Simulation summary

the aqueous cleavage of the Si-O bond of Si(OH)3-OZr(OH)3 (a cluster model of a silicate of Zr) by water, 3 further explicit waters, in pure water, associative path by LC-ωPBE-D3(BJ)/SMD//B3LYP-D4 (remark: this method missed its lab check; includes the metal's uptake of water; the metal may hold too few waters; forms with a further bridge, which can be much lower, were left out) => Gibbs energy of the reactant complex relative to the separated reactants (25 °C) -36.5 kJ/mol, Gibbs energy of the first transition state relative to the separated reactants (Si-O forms and H transfer, 25 °C) 38.0 kJ/mol, Gibbs energy of the intermediate relative to the separated reactants (adduct, 25 °C) 9.2 kJ/mol, Gibbs energy of the second transition state relative to the separated reactants (Si-O breaks, 25 °C) 26.8 kJ/mol, Gibbs energy of the product complex relative to the separated reactants (25 °C) -10.2 kJ/mol